Simulation summary

Formula; Space group; Case; Method; Remark; Surface energy γ [J/m²]
Cu₂BeSnTe₄; I4̄, tetragonal; (112) face; DFT-r2SCAN; may be polar; 0.4